zirconium ditelluride, free-standing 2D crystal, parallel-stacked bilayer, Te on top of Zr by LDA (VWN) -> calculated VBM–CBM gap 0.00 eV
MoSeTe, free-standing 2D crystal, parallel-stacked bilayer, Se on top of Te by DFT-HSE06 -> calculated VBM–CBM gap 1.22 eV
SnS2, sheet by HSE06+D3(BJ) -> calculated VBM–CBM gap 2.44 eV
Si₄C₂SnGe (Pm), SL with (m, n) = (3, 3) by HSE03 -> calculated VBM–CBM gap 0.59 eV
NaLiTe (P4/nmm) by DFT (LDA) -> calculated VBM–CBM gap 2.21 eV
hafnium diselenide, free-standing 2D crystal, bilayer, one layer rotated by 180°, Se at the hollow site by rSCAN -> calculated VBM–CBM gap 0.80 eV
PdTeSe (P3m1) by LDA (VWN) -> calculated VBM–CBM gap 0.00 eV
Sc4AlGaN6 (P4/mmm), 1 + 1 superlattice by PBE0 -> calculated VBM–CBM gap 2.06 eV
Zn₂TeS (Cm) by DFT-PBEsol -> calculated VBM–CBM gap 0.88 eV [observed: ZnS0.5Te0.5 (alloy): band gap = 2.36 eV]
NbWMo₆ (Pmmm), SL with (m, n) = (1, 1) by DFT-r2SCAN -> calculated VBM–CBM gap 0.00 eV
BiSbSe3, sheet, two layers, parallel, Se over a deeper Se by DFT-r2SCAN -> calculated VBM–CBM gap 0.56 eV
hafnium titanate (I-4m2), SL with (m, n) = (1, 1) by GW (G0W0 from PBE) -> calculated VBM–CBM gap 3.88 eV [observed: HfTiO4 (orthorhombic, Pbcn): optical gap = 3.42 eV (film, annealed, indirect allowed transition, XPS Hf:Ti 0.38:0.62, optical absorption)]
YBiSc₂O₆ (P-3m1), SL with (m, n) = (1, 1) by DFT-r2SCAN -> calculated VBM–CBM gap 1.73 eV
HfZrCN (P-6m2), SL with (m, n) = (2, 2) by DFT-PBEsol -> calculated VBM–CBM gap 0.00 eV
InAlN₂ (Pmc2₁) by DFT-r2SCAN -> calculated VBM–CBM gap 1.81 eV [observed: Al0.5In0.5N (alloy, wurtzite, P63mc): optical gap = 2.56 eV (film, sputtered on sapphire, degenerate n-type 10^20-10^21 cm-3, Burstein-Moss shifted)]
HfZrS₂Se₂ (P3m1), SL with (m, n) = (2, 2) by HSE06@PBE -> calculated VBM–CBM gap 1.28 eV